{"compound": "BaCo₂F₆", "space_group": "No. 162", "method": "PBEsol+DMFT", "calculated band gap Eg [eV]": 5.62}
{"compound": "SnBi4S7", "space_group": "P-3m1", "system": "+2.4% uniaxial strain along [11-20], other dimensions held", "method": "HSE06 hybrid DFT", "calculated band gap Eg [eV]": 1.00}
{"compound": "VMo", "space_group": "No. 221", "system": "1/1 superlattice", "method": "HISS", "calculated band gap Eg [eV]": 0.00}
{"compound": "Au₅Ag", "space_group": "No. 189", "system": "strained +0.75% in shear between [0001] and [112̄0]", "method": "HSE06 hybrid DFT", "calculated band gap Eg [eV]": 0.00}